[r2SCAN + SOC + Boltzmann transport with a constant mean free path] Pd2SrSb2 (P4/nmm), r2SCAN structure (remark: the same calculation in r2SCAN missed its lab check; so anisotropic that a polycrystal's value can lie far from the mean): apparent carrier density from the size of the mean Hall coefficient at 295 K = 12.7 ×10²² cm⁻³, Hall mobility at 295 K per nm of mean free path = 0.249 cm²/(V s)